Computed values

Zr₂Al₂O₇ (amorphous), reaction Zr-O + H2 → Zr-H + H-O of one molecule with one Zr-O bond, lowest found in a search over such bonds | PBE0-D3(BJ) on r2SCAN+rVV10 geometries (remark: the same calculation in r2SCAN+rVV10 missed its lab check on reaction energies; a learned potential made the glass; the search is unsure in glasses with a metal; the attacked bond doesn't fully break) | reaction energy relative to the gas-phase molecule and the pristine glass (negative = exothermic): 0.40 eV
LaAlO₃ (amorphous), reaction La-O + H2 → La-H + H-O of one molecule with one La-O bond, at one 2.79 Å bond picked for a low transition state, with the attacked La bonded to 6 O, and the leaving O to 4 La at angles of 87°, 127° and 130° to the bond | r2SCAN on r2SCAN+rVV10 geometries (remark: the same calculation in r2SCAN+rVV10 missed its lab check on reaction energies; a learned potential made the glass; other bonds change too; the search is unsure in glasses with a metal; the attacked bond doesn't fully break) | reaction energy relative to the gas-phase molecule and the pristine glass (negative = exothermic): 0.09 eV
elementary step CCCH₂CH₂C(O)O* + * → CCCH₂CH₂CO* + O* on Ir(100) | rev-vdW-DF2 (remark: not checked against measurements) | ΔE_rxn (species adsorbed separately): -0.26 eV
step from cyclo[CCH(O)CH₂CH₂CCHCH₂CH₂]* and O* (initial state) to cyclo[CCH(O)CH₂CH₂CCHCHCH₂]* and OH* (final state) on the Rh(100) facet | optB88-vdW//rev-vdW-DF2 (remark: not checked against measurements) | ΔE_rxn (species adsorbed separately): -0.55 eV